Calculated properties

Compound	Case	Method	Remark	E_slab+ads − E_slab − E_ads,free [eV]
MeSH adsorbed on amorphous SiO2 with 4.1 F per nm²	intact molecule, surface coverage 0.69 nm^-2	r²SCAN+rVV10	not checked against measurements; one small patch, and a learned potential made the glass; the surface is metastable, as it has a lower form	-0.37
NH2 adsorbed on the amorphous Al2O3 surface carrying 7.2 OH per square nanometre	intact molecule, surface coverage 0.90 nm^-2	HSE06-D3//r²SCAN+rVV10	not checked against measurements; one small patch, and a learned potential made the glass; the surface is metastable, as it has a lower form	-0.97